First-principles data

1. amorphous SiO2 with 4.1 OH/nm², full inhibitor layer of bis(dimethylamino)dimethylsilane (bound by SiMe2(NMe2)2 + H* → SiC4H12N* + C2H7N), grafting density 2.1 molecules/nm², 1.45 nm² simulation cell: r2SCAN+rVV10 (remark: this method missed its lab check on layers' densities and losses; one patch of a glass that a learned potential made; the slab has a lower form) layer-averaged reaction energy per molecule -1.12 eV, reaction energy for returning the most weakly bound molecule to the layer -1.20 eV
2. Al4LuNi (Cmcm, orthorhombic), DFT-r2SCAN optimised structure, a_0 < c_0 < b_0: HSE06 + Boltzmann transport with a constant mean free path (remark: the same calculation in r2SCAN missed its lab check; so anisotropic that a polycrystal's value can lie far from the mean) 295 K Hall concentration (unsigned, from the mean Hall coefficient) 3.19 ×10²² cm⁻³, Hall mobility at 295 K normalized to a 1 nm mean free path 1.19 cm2/V·s
3. reaction Rh(cod)(Cp)* → Rh(cyclo[CCH2CH2CHCHCH2CH2CH])(Cp)* + H* on Rh(211), cod: 1,5-cyclooctadiene: RPBE//rev-vdW-DF2 apparent activation energy relative to the gas-phase reactant 0.55 eV
4. the transition state in the aqueous cleavage of the Al-O bond of Al(OH)2(H2O)-OSi(OH)3 (a cluster model of a silicate of Al) by water, 3 further explicit waters, in pure water, hydrolysis; at this point: Al-O breaks: ωB97M-V/SMD//B3LYP-D4 WBI(Al–O_leaving) 0.11, intrinsic atomic orbital partial charge on the central aluminum atom 1.53 e, intrinsic atomic orbital (IAO) charge of the departing oxygen -0.87 e
5. amorphous Al2O3 with 7.2 OH/nm², bis(tert-butylimido)bis(dimethylamido)molybdenum adsorbed on a full inhibitor layer of aniline (bound by aniline + OH* → C6H6N* + H2O; 4.5 per nm²), 1.11 nm² periodic slab model: transition-state theory on r2SCAN+rVV10 (remark: not checked against measurements; crowded by its periodic images; one patch of a glass that a learned potential made; the slab has a lower form; with estimated vibrations) log10[k_des,mol (s⁻¹)] at 150 °C 11.4
6. SiCl2SiCl3 adsorbed on the Si-terminated CoSi2(111) surface: optB88-vdW//rev-vdW-DF2 (remark: the same calculation in rev-vdW-DF2 missed its lab check) formation energy E_f with respect to gaseous HCl, SiH4 and H2 -5.38 eV
7. V_O filled by one H in amorphous InGaZnO4 (cooling rate = 3 K/ps), -1 charge state, H–Zn and H–In bond lengths 1.74 and 1.85 Å, shortest H···O distance 2.42 Å: r²SCAN (remark: a learned potential made the glass; this method's wavenumbers just missed their lab check) frequency of the highest harmonic H mode 1431 cm-1, net Bader charge of H -0.43 e
8. the aqueous reaction HF + Si(OH)3(NHSiH3) → SiH3(NH2) + SiF(OH)3, undissociated molecules at 1 mol/L in pure water, no explicit solvent: r2SCAN-D4/SMD//B3LYP-D4 (remark: checked against only a few measurements; the continuum hydrates HF too weakly) ΔG_rxn at 25 °C -76.7 kJ mol⁻¹
9. the 180° domain wall on (10-10) in wurtzite AlN, the zigzag inversion boundary IDB*: RPA@r2SCAN on r2SCAN+rVV10 geometries (remark: not checked against measurements; in a short cell, with convergence untested) domain wall energy 257 mJ/m², domain-wall migration barrier per unit area 555.0 mJ/m²
10. a free-standing (010) film of 6 cation layers cut from antipolar orthorhombic (Pbca) HfO2, indexed on a 10.0 × 5.2 × 5.0 Å cell, in-plane lattice relaxed, with areas as cut, bare: r2SCAN+rVV10 (remark: not checked against measurements; the k-mesh can miss a band edge) electron affinity (EA) based on the bulk conduction band edge, averaged over the top and bottom surfaces 4.39 eV
11. unpassivated silicon (100) in the p(2×2) tilted-dimer structure, surface Si atom (bonded to 3 Si, and to C of the adsorbate; 0.2 Å below the adsorbate-free surface's top heavy atom) beside reacted GaMe3 (split into C2H6Ga (on Si) and CH3 (on Si)), 0.85 nm⁻² coverage: HSE06 ΔSCF on r2SCAN+rVV10 geometries (remark: its lab check passed, but had no case like this; other products may be lower) BE(Si 2p3/2) relative to E_vac of the surface prior to adsorption (single-line experimental calibration) 104.40 eV, XPS chemical shift of Si 2p3/2 from the substrate component 0.11 eV
12. gaseous PbI2: ωB97M-V//PBE0-D3(BJ) ground-state spin multiplicity 1